First-principles data

At the r2SCAN level, a CuYbSi(0001) slab (P6₃/mmc) (outermost layer a half layer of Yb, subsurface CuSi) shows an isotropic part of the surface stress tensor (positive for tension) of 0.0 N/m. At the r2SCAN+rVV10 level, a Cr₂AgTe₄(111) slab (Fd-3m) (outermost layer a half layer of Cr, subsurface Ag) shows an isotropic part of the surface stress tensor (positive for tension) of 0.6 N/m. According to r2SCAN, an In₅Ba₅O₁₂(010) slab (P-1) (outermost layer a half layer of InO, subsurface BaO) has an isotropic part of the surface stress tensor (positive for tension) of 0.8 N/m. At the r2SCAN+rVV10 level, a BaSb₃(001) slab (C2/m) (outermost layer Ba, subsurface Sb) shows an isotropic part of the surface stress tensor (positive for tension) of -0.1 N/m. According to r2SCAN, a RhBiGeO₆(10-10) slab (P-31c) (outermost layer a half layer of Bi₂O₄, subsurface RhGe) has an isotropic part of the surface stress tensor (positive for tension) of -0.8 N/m. At the r2SCAN level, a wurtz-stannite CdCu₂SiS₄(110) slab (outermost layer CdS, subsurface CuS) shows an isotropic part of the surface stress tensor (positive for tension) of -0.3 N/m. According to r2SCAN, the (001) surface of wolframite-type InVO4 (P2/c) (ending in O over O and InV) has an isotropic part of the surface stress tensor (positive for tension) of 1.7 N/m. According to r2SCAN+rVV10, a rock salt HgTe(210) slab (Fm-3m) (outermost layer a half layer of HgTe, subsurface HgTe) has an isotropic part of the surface stress tensor (positive for tension) of 0.8 N/m. At the r2SCAN level, a Sn₃InIr₂Ba₂(010) slab (Cm) (outermost layer Sn3InIr2Ba2, subsurface Sn3InIr2Ba2) shows an isotropic part of the surface stress tensor (positive for tension) of 1.0 N/m. According to r2SCAN, the (101) surface of β-TiFeH (Pmma) (ending in half a plane of Ti2H over Fe) has an isotropic part of the surface stress tensor (positive for tension) of 0.6 N/m. At the r2SCAN level, a NiZr₄P(001) slab (P4/mcc) (outermost layer a half layer of NiP, subsurface 4 Zr) shows an isotropic part of the surface stress tensor (positive for tension) of 1.1 N/m. According to r2SCAN, a B2 CdPr(111) slab (outermost layer a half layer of Cd, subsurface Pr) has an isotropic part of the surface stress tensor (positive for tension) of 0.9 N/m. According to r2SCAN, an ordered Hf₀.₂Zr₀.₈Zn(101) slab (P4/mmm) (outermost layer ZrZn, subsurface ZrZn and HfZn) has an isotropic part of the surface stress tensor (positive for tension) of 2.5 N/m. According to r2SCAN, a V₃CaSb₄(011) slab (Fmmm) (outermost layer Sb, subsurface Sb and V) has an isotropic part of the surface stress tensor (positive for tension) of 0.1 N/m. At the r2SCAN level, a Cr₂MoC(001) slab (Cmcm) (outermost layer Cr, subsurface MoC) shows an isotropic part of the surface stress tensor (positive for tension) of 2.7 N/m. At the r2SCAN+rVV10 level, an AuYCaTe₃(10-1) slab (P2₁/m) (outermost layer Ca, subsurface Te) shows an isotropic part of the surface stress tensor (positive for tension) of -0.5 N/m. At the r2SCAN level, a Zr₃ScN(111) slab (Pm-3m) (outermost layer a half layer of N, subsurface ScZr₃) shows an isotropic part of the surface stress tensor (positive for tension) of -1.4 N/m. According to r2SCAN, a CuErSrS₃(130) slab (Cmcm) (outermost layer Cu, subsurface SrS) (remark: 4f levels left out) has an isotropic part of the surface stress tensor (positive for tension) of 1.0 N/m. At the r2SCAN level, the (010) surface of Ba2Cu3P4 (Ibam) (ending in half a plane of Cu over Ba) shows an isotropic part of the surface stress tensor (positive for tension) of 0.6 N/m. According to r2SCAN, a MnPr₂BaS₅(001) slab (I4/mcm) (outermost layer a half layer of BaMn, subsurface 2 S) (remark: 4f levels left out) has an isotropic part of the surface stress tensor (positive for tension) of -0.6 N/m. At the r2SCAN level, a Sn₂IrCa(100) slab (Cmcm) (outermost layer Sn2IrCa, subsurface Sn2IrCa) shows an isotropic part of the surface stress tensor (positive for tension) of 1.8 N/m. At the r2SCAN level, the (110) surface of Nb3Sb (Pm-3n) (ending in half a plane of Sb over Nb) shows an isotropic part of the surface stress tensor (positive for tension) of 2.7 N/m. At the r2SCAN level, a Ru₂BaP₂(101) slab (I4/mmm) (outermost layer a half layer of Ba, subsurface Ru) shows an isotropic part of the surface stress tensor (positive for tension) of 1.1 N/m. At the r2SCAN level, the (311) surface of rock-salt CdS (Fm-3m) (ending in half a plane of S over Cd) shows an isotropic part of the surface stress tensor (positive for tension) of 0.2 N/m. At the r2SCAN level, a RuBaO₄F(001) slab (P-1) (outermost layer O, subsurface F) shows an isotropic part of the surface stress tensor (positive for tension) of 0.7 N/m. At the r2SCAN level, a pyrite-type PtSb₂(100) slab (outermost layer Sb, subsurface Pt) shows an isotropic part of the surface stress tensor (positive for tension) of -1.4 N/m. At the r2SCAN level, a Ru₂Bi₄O₁₁(010) slab (P-1) (outermost layer BiO, subsurface O and Bi) shows an isotropic part of the surface stress tensor (positive for tension) of 0.6 N/m. According to r2SCAN, a PbHgSr(10-10) slab (P6₃mc) (outermost layer a half layer of Sr, subsurface HgPb) has an isotropic part of the surface stress tensor (positive for tension) of 0.2 N/m. According to r2SCAN, a Sn₂Au₇Rb₄(10-11) slab (R-3m) (outermost layer a half layer of Au, subsurface RbAu) has an isotropic part of the surface stress tensor (positive for tension) of 0.4 N/m. According to r2SCAN, a CaSi₂B₂O₈(1-10) slab (P-1) (outermost layer 2 B, subsurface CaO₄) has an isotropic part of the surface stress tensor (positive for tension) of 0.3 N/m. At the r2SCAN level, a Ga₂ZnMg₈(100) slab (C2/m) (outermost layer Mg, subsurface Ga, Mg and Mg) shows an isotropic part of the surface stress tensor (positive for tension) of 0.1 N/m. At the r2SCAN level, an UPb₂CaO₆(10-1) slab (P2₁/c) (outermost layer O, subsurface O) shows an isotropic part of the surface stress tensor (positive for tension) of 0.2 N/m.